formula, space group, system, functional, remark, result
hexagonal Mg₃Au, "P6₃/mmc, no. 194", "Cu at the Au position, on 1 of 8 sublattice sites", PBE, -, density of states within about 0.4 eV of the Fermi level 0.313 states/eV per atom
1T-PtTe₂ (112̄0) surface, -, 4.1 Å thick film, PBE, doubtful, density of states within about 0.2 eV of the Fermi level 0.570 states/eV per atom
orthorhombic ZrTiC₂ (010) surface, "Pmmn, no. 59", 9.0 Å thick film, PET-OMAD-S (machine-learned potential), -, surface energy 1.79 J/m2
3R-MoSSe, R3m, "sheet, 2 layers", HSE06@PBE, doubtful, ionization energy 4.63 eV
trigonal Al₂AsSb, "P3m1, no. 156", "neutral vacant Al site (next to 3 As and 1 Sb), simulation box of 36 atoms", PBE, -, net spin moment of the cell 0.922 μB; largest spin moment on one atom 0.051 μB
rhombohedral ScInAl₂O₆, "R3, no. 146", -, PBEsol, -, volume 10.3 Å³/atom
rhombohedral MgZnO₂, "R3̄m, no. 166", "neutral vacant Zn site, in-plane biaxial strain of -1.6%, (0001) orientation (pseudocubic {111}), 28-atom simulation cell", PBE, -, mean outward shift of the defect site's first shell of neighbours 0.126 Å; largest shift of a host atom 0.129 Å
trigonal HfSnS₃Se, "P3m1, no. 156", "Cl at the S position (site 2 of 3), on 1 of 12 sublattice sites", optB88-vdW, doubtful: it includes the strain energy of another functional's geometry, substitution energy 0.04 eV
rhombohedral NbV₂MoO₆, "R3, no. 146", "Ti at the Nb position, on 1 of 4 sublattice sites", PBEsol, doubtful, net spin moment of the cell 11 μB; largest spin moment on one atom 1.588 μB
monoclinic Na₈Tl₂Cl₇FBr₂, "Pm, no. 6", -, BLYP, -, mean electron mass 1.14 m_e
Cu3Se2, P-421m, "(100) surface, 12.5 Å film", PBEsol, -, mean distance to the nearest neighbour 2.352 Å; distance between the film's outermost nuclei 12.26 Å; shortest distance between two atoms 2.293 Å
tetragonal GaAl₂As₃ (100) surface, "I4̄m2, no. 119", 10.1 Å thick film, r2SCAN+D3(BJ), -, electron affinity 4.43 eV